gas-phase reaction In(NMe2)2 → In(NMe2) + NMe2 by PBE0-D3(BJ) → In-L bond length in the reactant (L = leaving ligand, bound through N) 2.110 Å, summed Wiberg-Mayer bond order to the departing ligand 0.89, relaxed force constant of the dissociating bond 100 N/m, atoms-in-molecules (AIM) charge on the leaving ligand in the reactant -0.44 e, bond snapping energy (electronic, unrelaxed fragments) 80 kJ/mol
dehydrated a-SiO<sub>2</sub> (1.4 free OH nm⁻², strained and exposed Si), reaction [C2H6N]* + MoCl5 → Cl* + [C2H6N]MoCl4 at a full inhibitor layer of (dimethylamino)trimethylsilane (bound by SiMe3(NMe2) → SiC3H9* + C2H6N*; 0.7 per nm²), 1.45 nm² supercell, gas pressure 10 Pa by transition-state theory on r2SCAN+rVV10 (remark: not checked against measurements; one patch of a glass that a learned potential made; the slab has a lower form; with estimated vibrations) → activation energy of the reaction from the adsorbed state, from the local Arrhenius slope at 400 °C 1.47 eV, log10 of the forward prefactor in s⁻¹ at 400 °C, with the adsorbed state as the initial state 11.6, log10 of the rate constant from the adsorbed state in s⁻¹ at 400 °C 0.6, log10 of the reverse rate constant in s⁻¹ at 400 °C 1.6, log10 of the reactive uptake coefficient at 400 °C -10.4
2D SnSe (monolayer, SnS prototype), armchair lattice constant changed by +2%, zigzag unchanged, internal coordinates relaxed from a polar input structure by r2SCAN+rVV10 (remark: not checked against measurements) → armchair lattice parameter a<sub>ac</sub> 4.571 Å, in-plane lattice constant along zigzag 4.176 Å, vertical centre-to-centre distance between the highest and lowest atoms 2.91 Å, polar shift of the metal sublattice along the armchair direction 0.419 Å, 2D electric polarization in the plane of the sheet 333 pC/m, Z<sub>eff</sub> per metal atom over its polar displacement 4.7 e
amorphous 5:1:3 indium-gallium-zinc oxide, Zn atom (neighbours O at 1.93, 1.94 and 2.02 Å; H at 1.65 Å; nearest metal Zn at 2.99 Å; 1.65 Å from the defect) at an O vacancy holding one H (charge -1; as H on metal; the missing O was bonded to 1 Ga and 2 Zn; nearest metals Zn at 2.0 Å, Zn at 2.0 Å, Ga at 2.1 Å, In at 2.6 Å and Ga at 3.3 Å) by LAK ΔSCF on r2SCAN geometries (remark: not checked against measurements; a learned potential made the glass; metals trap two of the electrons, and in HSE06 such forms are almost never as stable as charge +1; without the cell's charged background, about 0.2 eV higher per unit of positive charge) → ΔE<sub>B</sub>(Zn 2p) with respect to the pristine-film Zn average 0.13 eV
a-Al<sub>2</sub>O<sub>3</sub> (7.2 OH/nm²), bis(tert-butylimido)bis(dimethylamido)molybdenum adsorbed on a full inhibitor layer of bis(dimethylamino)dimethylsilane (bound by SiMe2(NMe2)2 + H* → SiC4H12N* + C2H7N; 1.8 per nm²), 1.11 nm² periodic slab model by transition-state theory on HSE06-D3(BJ)//r2SCAN+rVV10 (remark: not checked against measurements; crowded by its periodic images; one patch of a glass that a learned potential made; the slab has a lower form; with estimated vibrations) → log10 of the rate coefficient for molecular desorption in s⁻¹ at 150 °C 12.0
reactant complex of the gas-phase ligand exchange CuCl + Al(N(CH3)2)3 → Cu(N(CH3)2) + Al(N(CH3)2)2Cl, in the singlet electronic state by PW6B95-D3(BJ)//ωB97X-D3(BJ) (remark: not checked against measurements) → H(298 K) − ΣH(free reactants, 298 K) -163.9 kJ/mol
clean Rh(111) surface, N atom (bonded to N and C, and to Rh of the surface) of intact adsorbed benzotriazole, adsorbate coverage of 1.01 per nm² by PBEsol ΔSCF on r2SCAN+rVV10 geometries (remark: its lab check passed, but had no case like this) → E<sub>B</sub>(N 1s) (E<sub>F</sub> = 0, calibrated to one experimental line) 398.76 eV
bare W(110), one impact of a neutral 25 eV Cl atom, incident along the normal, aimed at a point 0.1 Å from the highest W atom, on a line that passes 0.10 Å from W at the top and 1.48 Å from W 2.1 Å below the top, slab at 0 K, depths below the host's highest atom, negative above it by r2SCAN molecular dynamics (remark: one trajectory, not a mean) → ΔPE at 34.3 fs -1.24 eV, ΔPE at 41.3 fs 1.93 eV, ΔPE at 83.8 fs 7.70 eV, ΔPE at 293.8 fs 5.97 eV